## BrCl$_{5}$Fr$_{2}$Mn$_{2}$ in Amm2, uniaxial strain ∥ [100]: +0.8%
PBEsol results
remark: not the ground state
calculated E$_{g}$: 1.05 eV

## Hg6S2Te3Se in P1
HISS results
mean atomic volume: 30.2 Å3/atom

## HfIr$_{6}$Sc$_{4}$Ti in C2/m, (100) biaxial strain, ε = -0.5%
r2SCAN results
remark: without LO-TO splitting
highest optical phonon frequency at Γ: 297 cm-1

## AlZn$_{4}$ in C2/m
r2SCAN results
wavenumber of the lowest-lying optical phonon at the Brillouin zone centre (negative if imaginary): 96.13 cm-1

## Br$_{6}$SbTl in C2/m
r2SCAN results
remark: doubtful
directionally averaged hole effective mass (harmonic mean): 1.408 mₑ

## Ti2InZn in P4/mmm
PBEsol results
bulk elastic modulus: 115 GPa

## MgO$_{3}$Sn in P2$_{1}$/m, (001) biaxial strain, ε = +1.5%
rVV10 results
remark: without LO-TO splitting
highest optical phonon frequency at Γ: 697 cm-1

## LiIBr2 in P63/mmc
PBEsol results
remark: doubtful
orientationally averaged electronic relative permittivity ε$_{r}$,∞: 5.118
directionally averaged long-wavelength refractive index: 2.262

## NbS$_{3}$TeZr in P3m1
LDA results
D(E) averaged from about 0.2 eV below to about 0.2 eV above E$_{F}$: 0.571 states/eV per atom

## TiO2 in C2/m, on the lattice of HfO2
WC results
calculated E$_{g}$: 2.03 eV
measured: unstrained TiO2 (phase not stated): band gap 3.03 eV (0 K)

## Al$_{3}$IrNiPt in P4mm
LDA results
remark: doubtful: it includes the strain energy of another functional's geometry
formation energy from the elements: -0.84 eV per atom

## AgCuScSi in F-43m
HSEsol results
calculated E$_{g}$: 0.00 eV

## Al$_{6}$La$_{2}$Pd in P-3m1
HISS results
calculated E$_{g}$: 0.00 eV

## CuSiSn$_{2}$Sr in I4mm, lattice parameters set to SrPtSn$_{2}$Si values
r2SCAN results
D(E) averaged from about 0.2 eV below to about 0.2 eV above E$_{F}$: 0.198 states/eV per atom

## FNa$_{2}$O$_{2}$Rh in P-3m1
SOGGA11 results
formation energy from the elements: -1.36 eV per atom

## CuIn in P-1, on the lattice of AuIn
HSE06 results
D(E) averaged from about 0.2 eV below to about 0.2 eV above E$_{F}$: 0.294 states/eV per atom
mean magnitude of the group velocity on the Fermi surface: 10.74 10⁵ m/s

## CuTe$_{2}$Y in R3m
LDA results
remark: doubtful: the gap is so narrow that the bands may be inverted
directionally averaged hole effective mass (harmonic mean): 0.307 mₑ

## Al$_{4}$CoNi in P4/mmm
MS-PBEl results
mean atomic volume: 15.0 Å3/atom

## KNaP$_{2}$Zn$_{2}$ in P-3m1
PBEsol results
directionally averaged hole effective mass (harmonic mean): 0.199 mₑ
Hill-averaged shear modulus G$_{H}$: 30.30 GPa
aggregate Young's modulus Y (VRH): 73.79 GPa
elastic stiffness constant C$_{11}$: 140.3 GPa
elastic stiffness constant C$_{12}$: 42.04 GPa

## In$_{2}$Te in R-3m, at a pressure of 6 GPa
r2SCAN results
remark: without LO-TO splitting
highest optical phonon frequency at Γ: 153 cm-1

## Cd$_{2}$Sb$_{4}$SiSn in I-42m
HSE06 results
mean atomic volume: 32.5 Å3/atom

## hexagonal Laves phase Al$_{2}$Zr
r2SCAN results
D(E) averaged from about 0.4 eV below to about 0.4 eV above E$_{F}$: 0.343 states/eV per atom

## Na$_{2}$SSe in P6$_{3}$mc
r2SCAN results
directionally averaged hole effective mass (harmonic mean): 0.839 mₑ
frequency of the highest optical mode at Γ in the computed cell: 352.7 cm-1
excess enthalpy over a mechanical mixture of P63/mmc NaSe and P63/mmc NaS: 10.76 meV/atom

## NiAs-type BaO, uniaxial strain ∥ [1-100]: +2.4%
WC results
wavenumber of the lowest-lying optical phonon at the Brillouin zone centre (negative if imaginary): 83.21 cm-1